Calculated properties

PBEsol run on rhombohedral MgPb2Se5Sn2 in R3m, constrained to the MgCd2Sn2Se5 lattice finished: mean density of states in a window of roughly ±0.2 eV centred on EF = 0.043 states/eV per atom
LDA run on trigonal C4GeMoW2 in P3m1, biaxially strained by +1% in the (11-20) plane finished: mean density of states in a window of roughly ±0.2 eV centred on EF = 0.518 states/eV per atom
TPSS run on monoclinic CrW2 in C2/m finished: mean density of states in a window of roughly ±0.2 eV centred on EF = 0.572 states/eV per atom
LDA run on orthorhombic FeMn2Ni in Pmm2, 6 GPa finished: mean density of states in a window of roughly ±0.2 eV centred on EF = 1.105 states/eV per atom, average Fermi velocity = 2.327 10⁵ m/s
rev-vdW-DF2 run on SbBPAs in Pmm2 finished: mean density of states in a window of roughly ±0.2 eV centred on EF = 0.216 states/eV per atom, average Fermi velocity = 7.594 10⁵ m/s
HSE06 run on hexagonal InNi3Sn2 in P6/mmm finished: mean density of states in a window of roughly ±0.2 eV centred on EF = 0.213 states/eV per atom, Hill shear modulus = 57.20 GPa, E_VRH = 148.5 GPa, elastic tensor component C11 = 189.9 GPa, elastic tensor component C12 = 90.99 GPa, elastic tensor component C13 = 74.13 GPa
rSCAN run on orthorhombic NiPdSi2 in Pmn21, constrained to the CoNiSi2 lattice finished: mean density of states in a window of roughly ±0.2 eV centred on EF = 0.253 states/eV per atom
HSE06 run on cubic GeSb in Fm-3m, constrained to the AuSb lattice finished: mean density of states in a window of roughly ±0.2 eV centred on EF = 0.427 states/eV per atom
HSE06 run on tetragonal Sc2ZnZr3 in P4/mmm finished: mean density of states in a window of roughly ±0.2 eV centred on EF = 0.946 states/eV per atom
HISS run on rhombohedral As3Ga5N2 in R3m, constrained to the Ga5N2P3 lattice finished: mean density of states in a window of roughly ±0.2 eV centred on EF = 0.033 states/eV per atom
mBEEF run on orthorhombic CNNbTa in Pmn21 finished: mean density of states in a window of roughly ±0.2 eV centred on EF = 0.347 states/eV per atom
r²SCAN+rVV10 run on tetragonal GeNi2SiV2 in P4mm finished: mean density of states in a window of roughly ±0.2 eV centred on EF = 0.895 states/eV per atom